DFT results

Crystal	Symmetry	Functional	Eg^dir − Eg (DD-r2SCANH) [eV]
Ca2B6O11	P4bm, No. 100	DD-r²SCANH	0.28